Calculated properties

r2SCAN+rVV10 run on polar orthorhombic (Pca21) HfO2 with Gd on 6.25% of the cation sites and compensating vacancies on 1.56% of the O sites, on a (111) polar-phase template at +2% epitaxial strain, in its own energetically favored orientation, one Hf30Gd2O63 quasirandom configuration finished: effective coordination number (ECN) of Gd = 6.4, average bond distance of Gd to its bonded neighbors = 2.309 Å, effective coordination number (ECN) of Hf = 6.5, average bond distance of Hf to its bonded neighbors = 2.137 Å, effective coordination number (ECN) of O = 3.3, average bond distance of O to its bonded neighbors = 2.144 Å